According to PBE0, Ca2Hf3O8 (C2/m, #12) has a volume of 14.2 Å^3/atom.
According to r²SCAN+rVV10, Ti3Ru3AsP2 (Cm, #8) has a ρ_calc of 7.77 g cm⁻³, a formation energy ΔE_cp relative to the most competing phases of -5 meV per atom, an E_coh per atom of 6.03 eV/atom and a DOS at E_F of 0.70 per eV per atom.
According to Boltzmann equation in r²SCAN, LaBO3 (Pnma) has a relative coherence contribution to the lattice thermal conductivity at 300 K (BTE, r2SCAN) of 7.00 %, a κ_L,max/κ_L,min at 300 K (r2SCAN, BTE) of 1.01, a lowest principal lattice thermal conductivity at 300 K from the phonon Boltzmann equation with r2SCAN force constants of 4.07 W m-1 K-1, a mean fractional phonon linewidth at T = 300 K from r²SCAN Boltzmann transport calculations of 2.20 % and a κ_l,avg at T = 300 K (r²SCAN) of 4.09 W m-1 K-1.
At the r²SCAN level, Cs3RbPb2Si2 (I-4c2, #120) shows a ρ_calc of 4.64 g cm⁻³ and an E_coh per atom of 2.47 eV/atom.
According to r²SCAN, InI3 (C2/m, #12) has a net magnetization of 0.00 μB/atom.
According to r²SCAN, CaB6 (Pm-3m, #221) has a formation energy of -0.48 eV/atom. Experiment gives it a formation enthalpy of -28.6 kcal/mol (298 K).
At the r²SCAN level, LiFeP (P4/nmm, #129) shows a net magnetization of 0.00 μB/atom.
At the r²SCAN level, the (210) surface of Nb7Bi (Pm-3) shows an electron work function of 4.04 eV.